First-principles data

We ran GGA-PBEsol on trigonal Al5As6Ga (#156) and found that its direction-averaged hole mass mh (harmonic mean) is 0.200 m_0. When monoclinic aluminium niobate is calculated with GGA-PBE (remark: doubtful), the direction-averaged hole mass mh (harmonic mean) is 2.946 m_0. When orthorhombic antimony(III) selenide (Sb2Se3) (#62) is calculated with revTPSS, the direction-averaged hole mass mh (harmonic mean) is 0.434 m_0. When rhombohedral AlInO3 (#155) (under biaxial strain of +0.5% in the (0001) plane) is calculated with GGA-PBEsol (remark: doubtful), the direction-averaged hole mass mh (harmonic mean) is 1.761 m_0. When LiNbO3-type ZnTiO3 (R3c) is calculated with GGA-PBE, the direction-averaged hole mass mh (harmonic mean) is 2.020 m_0. We ran rSCAN on monoclinic AlGa3O6 (#8) (sheared by +3% between the [100] and [010] axes) and found that its direction-averaged hole mass mh (harmonic mean) is 3.443 m_0. We ran rev-vdW-DF2 on arsenolite (diarsenic trioxide) (remark: doubtful) and found that its direction-averaged hole mass mh (harmonic mean) is 4.123 m_0. We ran LDA on monoclinic Mg2O10Sn3Ti (#8) (remark: doubtful) and found that its direction-averaged hole mass mh (harmonic mean) is 2.857 m_0. We ran GGA-PBEsol on CuZn2GaS4 (I-42m) (+1% uniaxial strain along [001]) and found that its direction-averaged hole mass mh (harmonic mean) is 0.407 m_0. When monoclinic RbTaO3 (C2/m) (+1.2% uniaxial strain along [010]) is calculated with GGA-PBEsol (remark: doubtful), the direction-averaged hole mass mh (harmonic mean) is 5.284 m_0. We ran r²SCAN on monoclinic Al2GaInP4 (#6) (+0.75% uniaxial deformation along [010]) and found that its direction-averaged hole mass mh (harmonic mean) is 0.408 m_0, its energy relative to the unstrained structure is 0.466 meV/atom and its stress along the uniaxial loading direction (positive for tension) is 0.949 GPa. When monoclinic S3Se4TeW4 (#8) is calculated with GFN1-xTB (tight binding) (remark: doubtful: it relaxed to a cell whose proportions differ from the given one's by over 8%), the direction-averaged hole mass mh (harmonic mean) is 0.760 m_0. We ran GGA-PBE on trigonal As2Mg4O9 (#165) (-3.6% biaxial strain in (0001), no Poisson relaxation) (remark: doubtful) and found that its direction-averaged hole mass mh (harmonic mean) is 1.850 m_0. We ran GGA-PBE on trigonal Cu2GaO4Sc (#164) (remark: doubtful) and found that its direction-averaged hole mass mh (harmonic mean) is 1.372 m_0. When LaPbAlSnO6 (F-43m) is calculated with LDA, the direction-averaged hole mass mh (harmonic mean) is 1.067 m_0. When anti-K2NiF4-type Ca4OP2 (under biaxial strain of +0.75% in the (110) plane) is calculated with GGA-PBE, the direction-averaged hole mass mh (harmonic mean) is 0.538 m_0.